Simulation summary

Within DFT-r2SCAN, orthorhombic rubidium metavanadate [Pbcm, no. 57] is found to have a formation energy of -2.54 eV/atom.
Within r2SCAN+rVV10, rhombohedral Cu3TaTe3Se [R3m, no. 160] is found to have a formation energy of -0.36 eV/atom.
Within r2SCAN+U, monoclinic Ca2AlMoO6 [P21/c, no. 14] is found to have a formation energy of -2.98 eV/atom.
Within DFT-r2SCAN, tetragonal ZrNi4P2 [P42/mnm, no. 136] is found to have a formation energy of -0.85 eV/atom.